Simulation summary

| Formula | Case | Theory | Remark | Core-level C 1s binding-energy shift (relative to C bonded to 3 H and C in gaseous RuCpEt(CO)2) [eV] |
|---|---|---|---|---|
| hydroxylated monoclinic HfO2(-111), with 2.3 terminal OH and 2.3 bridging OH per nm² | C atom (bonded to 3 H and C) of intact adsorbed RuCpEt(CO)2, coverage 0.76 per nm² | PBEsol ΔSCF on r2SCAN+rVV10 geometries | not checked against measurements | -0.50 |